Relaxed structures from a DFT study of the Si vacancy at the C core of the 90° Shockley partial in SiC (F-43m)

They can include metastable forms and reference structures, such as a clean host or a free molecule. Learned potentials proposed many of the starting structures, and made any amorphous part.

The defect in the perfect supercell (C288Si287, charge -1, net moment 1 μB), relaxed in r2SCAN:
575
Lattice="16.0065 -15.0911 0 16.0065 15.0911 0 0 0 12.3218" pbc="T T T"
Si 19.569 -10.053 0
C 19.575 -8.167 0.002
Si 16.013 -7.543 0
Si 21.355 -7.534 0.006
C 16.014 -5.656 0.001
C 21.356 -5.65 0.012
Si 12.452 -5.028 -0.001
Si 17.795 -5.027 0.004
Si 23.133 -5.01 0.035
C 12.45 -3.142 -0.001
C 17.788 -3.141 0.004
C 23.11 -3.133 0.024
Si 14.229 -2.513 0
Si 19.566 -2.512 0.008
Si 24.886 -2.526 0.028
C 19.564 -0.625 0.004
C 24.897 -0.636 0.006
Si 16.007 0.003 -0.001
Si 21.342 0.003 0.006
Si 26.671 -0.006 0
C 21.342 1.889 0
Si 23.121 2.515 -0.001
C 7.115 4.409 0
C 8.888 6.922 0.007
Si 15.117 -12.573 1.537
C 15.12 -10.686 1.538
C 20.454 -10.685 1.54
Si 11.562 -10.059 1.537
Si 16.899 -10.057 1.539
C 11.563 -8.172 1.537
C 16.902 -8.17 1.54
C 22.233 -8.169 1.547
Si 8.002 -7.544 1.535
Si 13.342 -7.543 1.539
Si 18.682 -7.541 1.543
Si 24.007 -7.538 1.55
C 8.001 -5.657 1.535
C 13.343 -5.657 1.54
C 18.683 -5.655 1.547
Si 9.781 -5.028 1.537
Si 15.124 -5.028 1.542
Si 25.76 -5.01 1.546
C 4.439 -3.142 1.533
C 9.78 -3.142 1.537
C 15.12 -3.142 1.541
Si 6.22 -2.513 1.535
Si 11.56 -2.513 1.539
Si 16.899 -2.513 1.544
Si 27.559 -2.509 1.541
C 0.884 -0.626 1.534
C 6.221 -0.626 1.536
C 11.559 -0.626 1.538
C 16.897 -0.626 1.54
C 22.229 -0.624 1.55
C 27.564 -0.625 1.54
Si 2.663 0.003 1.535
Si 8.001 0.004 1.537
Si 13.338 0.003 1.537
Si 18.675 0.003 1.543
Si 24.009 -0.001 1.548
Si 29.342 0.003 1.536
C 2.666 1.89 1.537
C 8.002 1.891 1.538
C 13.337 1.891 1.532
C 18.674 1.889 1.537
C 24.01 1.886 1.541
C 29.345 1.889 1.537
Si 4.445 2.519 1.538
Si 9.78 2.521 1.536
Si 15.115 2.521 1.532
Si 20.453 2.518 1.539
Si 25.789 2.515 1.538
C 9.779 4.409 1.536
C 15.113 4.409 1.523
C 20.452 4.404 1.534
C 25.789 4.403 1.536
Si 6.225 5.035 1.541
Si 16.891 5.036 1.527
Si 22.231 5.032 1.536
Si 11.549 5.053 1.518
C 16.886 6.923 1.519
C 22.229 6.919 1.533
C 11.537 6.957 1.5
Si 18.666 7.549 1.526
Si 13.319 7.561 1.507
C 13.286 9.443 1.484
C 18.658 9.435 1.521
Si 15.082 10.067 1.506
Si 20.442 10.063 1.529
C 15.105 11.951 1.527
Si 16.886 12.578 1.531
C 23.999 -5.652 1.571
Si 20.46 -5.024 1.554
C 20.453 -3.139 1.552
C 25.78 -3.133 1.563
Si 22.227 -2.507 1.559
C 14.218 6.925 3.048
C 15.988 9.438 3.048
Si 16.004 -15.087 3.075
C 16.006 -13.201 3.077
Si 17.785 -12.572 3.078
C 12.452 -10.686 3.078
C 17.788 -10.685 3.079
Si 14.231 -10.057 3.078
Si 19.566 -10.057 3.081
C 8.893 -8.172 3.076
C 14.233 -8.171 3.079
C 19.569 -8.17 3.085
Si 10.672 -7.543 3.077
Si 16.013 -7.542 3.082
Si 21.346 -7.541 3.089
C 10.672 -5.657 3.078
C 16.015 -5.656 3.084
C 21.346 -5.655 3.098
Si 7.109 -5.028 3.074
Si 12.452 -5.028 3.08
Si 17.796 -5.027 3.089
Si 23.12 -5.024 3.108
C 7.11 -3.141 3.076
C 12.45 -3.142 3.079
C 17.788 -3.141 3.087
C 23.12 -3.139 3.099
C 28.452 -3.138 3.074
Si 3.551 -2.513 3.073
Si 8.89 -2.513 3.077
Si 14.23 -2.513 3.08
Si 19.566 -2.512 3.092
Si 24.897 -2.508 3.1
C 3.553 -0.626 3.075
C 8.89 -0.626 3.077
C 14.228 -0.627 3.077
C 19.565 -0.626 3.086
C 24.899 -0.624 3.09
C 30.232 -0.624 3.075
Si 5.332 0.003 3.077
Si 10.669 0.003 3.077
Si 16.007 0.003 3.079
Si 21.343 0.004 3.089
Si 26.677 0.004 3.081
C 5.334 1.89 3.078
C 10.669 1.891 3.076
C 16.005 1.89 3.073
C 21.342 1.89 3.082
C 26.678 1.89 3.079
Si 7.113 2.519 3.079
Si 12.446 2.523 3.069
Si 17.784 2.519 3.075
Si 23.121 2.516 3.081
Si 28.457 2.519 3.077
C 7.114 4.405 3.08
C 12.443 4.414 3.058
C 17.782 4.406 3.069
C 23.121 4.403 3.077
Si 8.892 5.035 3.079
Si 14.223 5.038 3.061
Si 19.561 5.034 3.073
Si 24.9 5.033 3.077
C 8.892 6.921 3.082
C 19.558 6.921 3.068
Si 21.338 7.548 3.072
Si 10.666 7.556 3.063
Si 15.996 7.551 3.057
C 10.666 9.44 3.07
C 21.335 9.434 3.071
Si 12.438 10.068 3.05
Si 17.771 10.065 3.061
C 17.777 11.951 3.07
Si 14.223 12.581 3.071
Si 15.118 -12.571 4.618
C 15.121 -10.685 4.619
C 20.456 -10.685 4.621
Si 11.562 -10.057 4.618
Si 16.9 -10.056 4.62
C 11.563 -8.171 4.618
C 16.903 -8.169 4.623
C 22.238 -8.17 4.627
Si 8.002 -7.544 4.616
Si 13.343 -7.542 4.62
Si 18.683 -7.541 4.627
C 8 -5.657 4.615
C 13.344 -5.656 4.621
C 18.69 -5.655 4.634
C 24.022 -5.657 4.643
Si 9.78 -5.028 4.617
Si 15.124 -5.027 4.624
Si 20.472 -5.026 4.643
Si 25.793 -5.028 4.625
C 4.44 -3.141 4.614
C 9.78 -3.142 4.618
C 15.12 -3.141 4.622
C 20.459 -3.141 4.635
C 25.792 -3.143 4.635
Si 6.22 -2.513 4.616
Si 11.559 -2.513 4.619
Si 16.898 -2.512 4.625
Si 22.237 -2.513 4.64
Si 27.568 -2.51 4.618
C 0.887 -0.625 4.615
C 6.222 -0.626 4.617
C 11.559 -0.627 4.617
C 16.896 -0.625 4.621
C 22.234 -0.627 4.631
C 27.567 -0.624 4.619
Si 2.666 0.004 4.616
Si 8.001 0.003 4.618
Si 13.338 0.002 4.615
Si 18.675 0.004 4.624
Si 24.013 0.002 4.631
Si 29.345 0.005 4.616
C 2.668 1.891 4.618
C 8.002 1.889 4.619
C 13.337 1.888 4.609
C 18.674 1.89 4.618
C 24.011 1.888 4.624
C 29.346 1.891 4.617
Si 4.446 2.519 4.619
Si 9.78 2.518 4.617
Si 15.115 2.519 4.611
Si 20.453 2.518 4.621
Si 25.789 2.519 4.62
C 9.782 4.404 4.617
C 15.114 4.405 4.602
C 20.451 4.405 4.615
C 25.789 4.405 4.617
Si 6.228 5.035 4.622
Si 11.56 5.031 4.604
Si 16.892 5.035 4.607
Si 22.231 5.031 4.618
C 11.562 6.916 4.594
C 16.889 6.922 4.6
C 22.229 6.918 4.614
Si 8.01 7.549 4.628
Si 13.338 7.549 4.593
Si 18.668 7.55 4.607
C 13.343 9.435 4.579
C 18.664 9.436 4.605
Si 15.115 10.066 4.595
Si 20.445 10.063 4.611
C 15.114 11.952 4.609
Si 16.891 12.58 4.612
C 12.451 4.393 6.141
Si 14.226 5.029 6.143
C 14.228 6.915 6.133
Si 10.682 7.538 6.137
Si 16.003 7.549 6.141
C 10.703 9.418 6.143
C 16 9.436 6.139
Si 12.464 10.061 6.119
Si 17.777 10.065 6.147
Si 16.005 -15.086 6.156
C 16.008 -13.2 6.157
Si 17.787 -12.571 6.158
C 12.452 -10.685 6.158
C 17.79 -10.684 6.16
Si 14.232 -10.056 6.159
Si 19.57 -10.054 6.162
C 8.892 -8.173 6.157
C 14.234 -8.17 6.16
C 19.577 -8.167 6.166
Si 10.672 -7.543 6.158
Si 16.015 -7.541 6.163
Si 21.359 -7.54 6.172
C 10.671 -5.657 6.158
C 16.018 -5.655 6.166
C 21.383 -5.654 6.189
Si 7.109 -5.028 6.156
Si 12.451 -5.028 6.16
Si 17.8 -5.026 6.172
Si 23.176 -5.025 6.203
C 7.11 -3.142 6.157
C 12.45 -3.141 6.16
C 17.79 -3.14 6.167
C 23.133 -3.143 6.181
C 28.456 -3.141 6.154
Si 3.552 -2.512 6.155
Si 8.889 -2.513 6.158
Si 14.229 -2.512 6.161
Si 19.569 -2.512 6.172
Si 24.907 -2.519 6.181
C 3.554 -0.625 6.157
C 8.89 -0.627 6.158
C 14.227 -0.625 6.158
C 19.566 -0.626 6.166
C 24.906 -0.631 6.17
C 30.234 -0.624 6.155
Si 5.333 0.003 6.158
Si 10.669 0.001 6.158
Si 16.006 0.004 6.159
Si 21.345 0.002 6.169
Si 26.679 0.007 6.159
C 5.335 1.891 6.159
C 10.669 1.887 6.157
C 16.004 1.891 6.154
C 21.343 1.888 6.163
C 26.679 1.892 6.158
Si 7.114 2.519 6.16
Si 12.449 2.512 6.15
Si 17.783 2.52 6.156
Si 23.123 2.512 6.165
Si 28.457 2.52 6.158
C 7.117 4.406 6.161
C 17.781 4.406 6.151
C 23.121 4.4 6.16
Si 8.895 5.033 6.159
Si 19.56 5.034 6.154
Si 24.9 5.031 6.159
C 8.902 6.92 6.164
C 19.558 6.921 6.15
Si 21.338 7.548 6.154
C 21.335 9.434 6.153
C 17.779 11.951 6.153
Si 14.225 12.581 6.151
Si 15.119 -12.571 7.698
C 15.122 -10.684 7.699
C 20.46 -10.681 7.701
Si 11.562 -10.059 7.699
Si 16.902 -10.054 7.701
C 11.562 -8.172 7.699
C 16.907 -8.168 7.703
C 22.253 -8.162 7.708
Si 8.002 -7.544 7.697
Si 13.342 -7.543 7.7
Si 18.689 -7.539 7.707
C 8 -5.657 7.696
C 13.342 -5.656 7.701
C 18.701 -5.652 7.714
Si 9.78 -5.029 7.698
Si 15.123 -5.027 7.703
Si 20.49 -5.024 7.726
Si 25.966 -5.029 7.747
C 4.44 -3.141 7.695
C 9.78 -3.142 7.698
C 15.119 -3.14 7.702
C 20.463 -3.14 7.713
C 25.803 -3.143 7.722
Si 6.22 -2.513 7.697
Si 11.559 -2.513 7.7
Si 16.898 -2.511 7.705
Si 22.241 -2.514 7.717
Si 27.568 -2.497 7.697
C 0.885 -0.626 7.696
C 6.221 -0.626 7.698
C 11.559 -0.627 7.699
C 16.896 -0.625 7.701
C 22.236 -0.629 7.71
C 27.569 -0.617 7.696
Si 2.664 0.004 7.697
Si 8 0.002 7.699
Si 13.337 0.002 7.698
Si 18.674 0.004 7.703
Si 24.018 -0.018 7.717
Si 29.346 0.007 7.695
C 2.668 1.891 7.699
C 8.002 1.889 7.699
C 13.336 1.888 7.695
C 18.673 1.891 7.698
C 24.015 1.875 7.708
C 29.347 1.892 7.697
Si 4.448 2.522 7.7
Si 9.78 2.515 7.698
Si 15.114 2.519 7.694
Si 20.452 2.518 7.7
Si 25.79 2.513 7.702
C 9.782 4.402 7.699
C 15.113 4.405 7.688
C 20.451 4.405 7.695
C 25.789 4.401 7.699
Si 6.233 5.039 7.702
Si 11.564 5.013 7.683
Si 16.891 5.034 7.69
Si 22.23 5.031 7.697
C 11.579 6.889 7.656
C 16.888 6.921 7.686
C 22.229 6.919 7.695
Si 13.342 7.539 7.67
Si 18.668 7.549 7.69
Si 8.031 7.556 7.713
C 13.336 9.42 7.651
C 18.664 9.435 7.691
Si 15.109 10.062 7.681
Si 20.445 10.063 7.694
C 15.107 11.948 7.692
Si 16.888 12.579 7.693
C 24.121 -5.651 7.763
Si 12.339 10.084 9.1
Si 16.001 -15.088 9.236
C 16.007 -13.201 9.238
Si 17.787 -12.57 9.239
C 12.451 -10.69 9.239
C 17.793 -10.682 9.241
Si 14.23 -10.059 9.239
Si 19.573 -10.05 9.242
C 8.892 -8.173 9.237
C 14.233 -8.171 9.24
C 19.584 -8.163 9.246
Si 10.672 -7.544 9.238
Si 16.014 -7.542 9.242
C 10.671 -5.657 9.239
C 16.016 -5.655 9.243
Si 7.11 -5.029 9.236
Si 12.451 -5.028 9.24
Si 17.797 -5.026 9.247
C 7.11 -3.142 9.237
C 12.45 -3.142 9.24
C 17.789 -3.14 9.245
C 28.44 -3.13 9.234
Si 3.55 -2.513 9.235
Si 8.89 -2.513 9.239
Si 14.229 -2.512 9.242
Si 19.568 -2.511 9.249
C 3.553 -0.626 9.237
C 8.89 -0.627 9.239
C 14.227 -0.626 9.24
C 19.565 -0.625 9.245
C 30.228 -0.627 9.234
Si 5.332 0.004 9.239
Si 10.669 0.001 9.239
Si 16.006 0.003 9.24
Si 21.344 0.002 9.247
Si 26.675 -0.011 9.244
C 5.335 1.891 9.24
C 10.669 1.888 9.239
C 16.005 1.89 9.236
C 21.342 1.889 9.241
C 26.677 1.88 9.241
Si 7.113 2.519 9.24
Si 12.447 2.516 9.236
Si 17.783 2.519 9.237
Si 23.122 2.513 9.242
Si 28.454 2.513 9.238
C 7.117 4.407 9.242
C 12.446 4.403 9.233
C 17.782 4.405 9.232
C 23.121 4.401 9.238
Si 8.896 5.028 9.244
Si 14.223 5.034 9.228
Si 19.561 5.034 9.234
Si 24.899 5.031 9.238
C 8.896 6.914 9.25
C 14.217 6.921 9.221
C 19.559 6.92 9.232
Si 10.681 7.49 9.188
Si 15.995 7.548 9.225
Si 21.338 7.548 9.235
C 15.986 9.434 9.223
C 21.336 9.434 9.234
Si 17.77 10.064 9.231
C 17.775 11.95 9.233
Si 14.216 12.578 9.235
Si 21.37 -7.53 9.251
C 21.405 -5.648 9.271
Si 23.21 -5.01 9.289
C 23.126 -3.139 9.258
Si 24.91 -2.572 9.278
C 24.911 -0.666 9.267
Si 13.31 7.558 10.748
C 13.232 9.444 10.701
Si 15.059 10.068 10.739
Si 15.113 -12.578 10.778
C 15.118 -10.69 10.779
C 20.465 -10.673 10.782
Si 11.561 -10.06 10.778
Si 16.899 -10.058 10.78
C 11.562 -8.173 10.779
C 16.904 -8.17 10.782
C 22.268 -8.134 10.789
Si 8.002 -7.544 10.777
Si 13.342 -7.543 10.78
Si 18.686 -7.54 10.784
Si 24.063 -7.493 10.797
C 8.001 -5.657 10.777
C 13.342 -5.657 10.78
C 18.691 -5.654 10.786
Si 9.781 -5.029 10.779
Si 15.123 -5.028 10.782
Si 20.474 -5.023 10.793
C 25.752 -3.334 10.847
C 4.439 -3.142 10.775
C 9.78 -3.142 10.779
C 15.119 -3.141 10.782
C 20.457 -3.139 10.79
Si 27.533 -2.569 10.787
Si 6.219 -2.513 10.777
Si 11.559 -2.513 10.78
Si 16.898 -2.512 10.784
Si 22.233 -2.51 10.796
C 27.54 -0.665 10.782
C 0.883 -0.627 10.775
C 6.221 -0.626 10.778
C 11.559 -0.627 10.78
C 16.896 -0.626 10.781
C 22.232 -0.626 10.788
Si 2.664 0.004 10.777
Si 8 0.002 10.779
Si 13.338 0.003 10.78
Si 18.675 0.003 10.783
Si 24.012 -0.007 10.789
Si 29.329 -0.017 10.777
C 2.67 1.893 10.779
C 8.001 1.889 10.78
C 13.337 1.89 10.777
C 18.674 1.89 10.778
C 24.011 1.882 10.782
C 29.337 1.876 10.778
Si 4.45 2.525 10.78
Si 9.78 2.516 10.78
Si 15.115 2.519 10.775
Si 20.452 2.518 10.78
Si 25.788 2.513 10.78
C 9.778 4.401 10.781
C 15.113 4.406 10.769
C 20.451 4.404 10.775
C 25.789 4.401 10.778
Si 11.549 5.034 10.77
Si 16.892 5.034 10.771
Si 22.231 5.031 10.777
Si 6.242 5.054 10.783
C 11.542 6.926 10.765
C 16.887 6.921 10.766
C 22.229 6.918 10.775
Si 18.667 7.548 10.77
C 18.662 9.434 10.769
Si 20.444 10.063 10.774
C 15.099 11.949 10.77
Si 16.883 12.576 10.772
C 24.185 -5.558 10.858
C 25.563 -4.867 11.173
C 10.52 9.534 12.204
C 16.005 -13.203 12.318
Si 17.785 -12.572 12.319
C 12.451 -10.69 12.318
C 17.789 -10.685 12.32
Si 14.23 -10.059 12.319
C 8.893 -8.173 12.317
C 14.233 -8.172 12.32
Si 10.672 -7.544 12.319
C 10.672 -5.657 12.319
Si 7.11 -5.028 12.316
C 7.11 -3.142 12.317
C 28.443 -3.138 12.318
Si 3.549 -2.513 12.315
Si 8.89 -2.513 12.319
C 3.552 -0.626 12.317
C 8.89 -0.626 12.319
C 14.228 -0.626 12.32
C 30.227 -0.629 12.316
Si 5.332 0.003 12.318
Si 10.669 0.002 12.32
Si 32.007 0.002 12.316
C 5.335 1.891 12.32
C 10.669 1.889 12.319
C 16.005 1.89 12.316
C 26.677 1.882 12.319
Si 7.113 2.521 12.32
Si 12.447 2.521 12.315
Si 17.784 2.518 12.317
Si 28.454 2.514 12.318
C 12.444 4.41 12.309
C 17.783 4.405 12.312
C 23.121 4.402 12.318
Si 8.891 5.037 12.32
Si 14.22 5.04 12.304
Si 19.561 5.033 12.315
Si 24.899 5.031 12.318
C 14.21 6.93 12.291
C 19.559 6.92 12.311
Si 21.338 7.547 12.314
Si 10.63 7.601 12.275
Si 15.989 7.551 12.299
C 15.965 9.437 12.286
C 21.336 9.434 12.313
Si 12.367 10.082 12.257
Si 17.76 10.064 12.301
C 17.773 11.95 12.311
Si 14.214 12.578 12.312
